Simulation summary

crystal, space group, case, theory, remark, result
zinc-blende GeSi, F-43m, Na on Ge's site, DD-RSH-CAM, -, "distance from the Na atom to its nearest neighbour, Si (charge -1) 2.71 Å; displacement of the Na atom from the lattice site (charge -1) 1.23 Å; distance from the Na atom to its nearest neighbour, Si (charge -2) 2.69 Å; displacement of the Na atom from the lattice site (charge -2) 1.20 Å"
diamond cubic silicon, -, Na_Si, hybrid DFT (HSE06), -, "distance from the Na atom to its nearest neighbour, Si (charge -2) 2.67 Å; displacement of the Na atom from the lattice site (charge -2) 1.07 Å"
FeSi-type ruthenium monosilicide, -, Na_i, DD-RSH-CAM, this charge state isn't settled, "distance from the Na atom to its nearest neighbour, Si (charge +1) 2.27 Å"
ordered Ge0.25Si0.75, P-4m2, "Na_Si, ordered alloy, 2g site coordinated by 2 Si and 2 Ge, mean distance 2.38 Å", DD-RSH-CAM, -, "distance from the Na atom to its nearest neighbour, Si (charge +1) 2.69 Å; displacement of the Na atom from the lattice site (charge +1) 0.76 Å; distance from the Na atom to its nearest neighbour, Si (charge 0) 2.67 Å; displacement of the Na atom from the lattice site (charge 0) 0.76 Å; distance from the Na atom to its nearest neighbour, Si (charge -1) 2.73 Å; displacement of the Na atom from the lattice site (charge -1) 1.04 Å"